Compound; Case; Method; Remark; Binding energy E_b of the carbon 1s level with respect to the vacuum level of the surface without adsorbates (calibrated to one measured line) [eV]
dried amorphous SiO2, with strained, exposed Si and 1.4 free OH per nm²; "C atom (in C6H15O3Si; bonded to 3 H and C; one of 3 alike) of reacted Si(OEt)4 (split into C6H15O3Si (on O) and C2H5O (on Si)), coverage 0.69 per nm²"; r²SCAN ΔSCF on r²SCAN+rVV10 geometries; "its lab check passed, but had no case like this; one small patch, and a learned potential made the glass; the surface is metastable, as it has a lower form; other products may be lower"; 290.67